## TaReSi (tantalum rhenium silicide) in Ima2, No. 46, at the r2SCAN equilibrium geometry, lattice constants ordered c < a < b
LAK + Boltzmann transport with a constant mean free path results
remark: the same calculation in r2SCAN missed its lab check
ordinary weak-field Hall coefficient at 295 K (negative if electron-like) (field along a): 6.54 ×10⁻¹⁰ m³/C
ordinary weak-field Hall coefficient at 295 K (negative if electron-like) (field along b): -12.7 ×10⁻¹⁰ m³/C
ordinary weak-field Hall coefficient at 295 K (negative if electron-like) (field along c): 2.62 ×10⁻¹⁰ m³/C
ordinary weak-field Hall coefficient at 295 K (negative if electron-like) (averaged over directions): -1.18 ×10⁻¹⁰ m³/C

## amorphous Ta2O5 film surface with an areal OH density of 4.7/nm², tricarbonyl(trimethylenemethane)ruthenium adsorbed on a full inhibitor layer of ethanol (bound by EtOH + OH* → C2H5O* + H2O; 4.7 per nm²), less one molecule per cell,, surface cell area 1.27 nm², p = 10 Pa
transition-state theory on r²SCAN+rVV10 results
remark: not checked against measurements; one patch of a glass that a learned potential made; the slab has a lower form; with estimated vibrations
log10 of the equilibrium fractional coverage by the intact molecule, ignoring reactions (250 °C): -8.2

## dissociative electron attachment to gas-phase CH3CF2CH3 yielding CH3CFCH3⁻ + F, parent molecule: 2,2-difluoropropane
CCSD(T)//ωB97X-D3(BJ) results
remark: not checked against measurements
thermochemical threshold energy at 0 K: 5.03 eV

## In-Ga-Zn oxide (amorphous, 5:1:6 metal atomic ratio), Ga atom (bonded to 4 O; 3.18 Å from the defect) at interstitial H (charge +1; as a hydroxyl; nearest metals Zn at 2.5 Å, In at 2.6 Å, In at 2.7 Å, In at 3.1 Å and Ga at 3.2 Å)
HSE06 on r²SCAN geometries results
remark: such values missed their lab check; a learned potential made the glass
quadrupole coupling C_Q of ⁷¹Ga: 15.9 MHz

## alpha-Al2O3 in R-3c, No. 167, carbon-on-oxygen substitution
DD-RSH-CAM results
remark: a further charge may be stable
highest stable charge: 4 e
lowest stable charge: -2 e

## MAX-phase CGeTi2, r2SCAN-optimized geometry
DFT (PBEsol) results
mean Fermi velocity: 5.32 ×10⁵ m/s

## single Ir atom on freestanding 1H-MoSe2 monolayer with an Se divacancy formed by removing the top and bottom Se atoms of one column
HSE06+rVV10 on r²SCAN+rVV10 geometries results
remark: not checked against measurements; leaving the opening costs more
barrier to pass through the sheet from where it lands: 0.40 eV

## In2O3 with an amorphous structure, O atom (bonded to 3 In; 3.34 Å from the defect) at an O vacancy (charge +2; the missing O was bonded to 3 In; nearest metals In at 2.1 Å, In at 2.5 Å, In at 3.3 Å, In at 3.4 Å and In at 3.5 Å)
LAK on r²SCAN geometries results
remark: such values missed their lab check; a learned potential made the glass; includes a lasting rearrangement of the glass
quadrupole coupling C_Q of ¹⁷O: 3.71 MHz

## polar orthorhombic (Pca21) HfO2 with Ba on 3.12% of the cation sites and compensating vacancies on 1.56% of the O sites, clamped to the polar phase's (111) plane at 0% biaxial strain, in its own lowest orientation, one quasi-random Hf31BaO63 cell
r²SCAN+rVV10 results
volume per cation site: 33.40 Å³
mean in-plane stress (positive if tensile): -0.2 GPa

## α-quartz SiO2(0001) with a geminal silanol density of 9.7 nm⁻², Hf atom (in C11H25HfN3; bonded to 3 N and 5 C, and to O of the surface) of reacted HfCp(NMe2)3 (turned into C11H25HfN3 (with H2 from the slab, on O)), adsorbed at an areal density of 0.70/nm²
HSE06 ΔSCF on r²SCAN+rVV10 geometries results
remark: its lab check passed, but had no case like this; its calibration, in a metal, may not carry over; other products may be lower; less sure for a transition metal in a compound
core-level Hf 4f7/2 binding energy (from the vacuum level of the adsorbate-free surface, calibrated to one measured line): 22.22 eV

## gas-phase reaction SeHEt → SeH2 + C2H4
CCSD(T)//PBE0-D3(BJ) results
remark: not checked against measurements
activation enthalpy at 298 K (one step): 251.0 kJ/mol

## CH2OH_ad → HCHO_ad + H_ad on Al-terminated γ-TiAl (110)
harmonic transition-state theory on r²SCAN+rVV10//rev-vdW-DF2 results
remark: the same calculation in rev-vdW-DF2 missed its lab check on barriers; the slab's lower magnetic state isn't used
log10 of the forward rate constant in s⁻¹ (200 °C): 8.0
log10 of the forward rate constant in s⁻¹ (300 °C): 8.8
log10 of the forward rate constant in s⁻¹ (400 °C): 9.4
log10 of the backward rate constant in s⁻¹ (300 °C, per site at unit coverages): -4.1

## CH3NHCH2CH2N(CH3)CH3 on Ni/Si-terminated NiSi(111)
r²SCAN+rVV10//rev-vdW-DF2 results
remark: the same calculation in rev-vdW-DF2 missed its lab check on binding energies
harmonic free energy of adsorption at 10 Pa (200 °C): -0.52 eV
harmonic free energy of adsorption at 10 Pa (300 °C): -0.20 eV
harmonic free energy of adsorption at 10 Pa (400 °C): 0.12 eV

## GaN (P63mc) with Ge on 2.78% of the Ga sites (1.2×10²¹ cm⁻³), periodic array of neutral dopants, at the undoped r2SCAN lattice, site symmetry 3m
r2SCAN meta-GGA results
remark: not checked against measurements
mean nearest-neighbor distance of Ge: 1.890 Å
shortest nearest-neighbor distance of Ge: 1.889 Å
longest nearest-neighbor distance of Ge: 1.894 Å
displacement of Ge from the lattice site: 0.00 Å
mean nearest-neighbor distance of the replaced atom in the undoped host: 1.948 Å

## isolated slab with 8 metal-atom layers built from bulk ferroelectric Pca21 ZrO2 in the (010) orientation, bare slab, in-plane cell relaxed, areas taken before relaxation, polar axis [001]
r²SCAN+rVV10 results
remark: the same calculation in HSE06 missed its lab check; the k-mesh can miss a band edge
ionisation energy (from the bulk band edge, mean of both faces): 7.67 eV

## the reaction NH* → H* + N* on Si-terminated tetragonal MoSi2(112)
harmonic transition-state theory on RPBE//rev-vdW-DF2 results
remark: the surface itself rearranges
log10 of the backward rate constant in s⁻¹ (300 °C, per site at unit coverages): 1.7